| Crystal | Space group | Method | Remark | Result |
|---|---|---|---|---|
| orthorhombic K2PtS2 (011)/trigonal La2O3 (01-11) interface | - | r²SCAN+rVV10 | - | work of separation 0.452 J/m²; shortest distance across 2.53 Å; interface dipole -0.568 eV |
| Si0.65625Ge0.34375/Si interface, pseudomorphic on Si(110) | - | HSE06 + SOC | - | electron barrier from the first layer into the second -0.0842 eV; hole barrier from the first layer into the second 0.376 eV; computed first layer's gap 0.831 eV; computed second layer's gap 1.12 eV |
| Pm-3m CoAl(111) on Fm-3m ZrO2(111) | - | r²SCAN+rVV10 | - | shortest distance across 1.85 Å; interface dipole 0.0534 eV |
| interface between Re and InGaAs2 (001) | - | r2SCAN | - | interface energy 1.40 J/m² |
| P42/mnm MnF2(100) on P3221 SiO2(01-11) | - | r²SCAN+rVV10 with HSE06 band edges | - | valence offset (film less substrate) 2.28 eV; conduction offset (film less substrate) -0.766 eV |
| monoclinic La2Sn2O7 | P21/c | r2SCAN | - | volume 17.3 Å³ per atom |
| tetragonal Ti2NbAl5 | I4/mmm | r2SCAN | - | shear modulus 83 GPa; Young's modulus 204 GPa |
| Pm-3m ThRh3(100) on Pm-3m CsBr(100), fit 3 | - | r²SCAN+rVV10 | this method failed a lab check: work of separation | work of separation 1.14 J/m² |